Calculated properties

Q: What does r2SCAN meta-GGA give for C1 Nb3 Si1 (space group Cmcm, orthorhombic)?
A: The calculated density is 7.35 g/cm3, the signed distance to the hull of all other phases (positive above) is -1 meV atom⁻¹, the atomization energy per atom is 7.03 eV per atom and the Fermi-level density of states is 0.44 per eV per atom.